Calculated properties

With ωB97X-D3(BJ), we obtain for the gas-phase abstraction WCl6 + GeH3 → WCl5 + GeH3Cl a Hirshfeld atomic charge of tungsten in product 1 of 0.51 e, a r_Ge–Cl (new bond in product 2) of 2.15 Å, a Ge-Cl Mayer BO (bond formed, product 2) of 1.01 and a Hirshfeld partial charge q(Ge) in the second product of 0.33 e.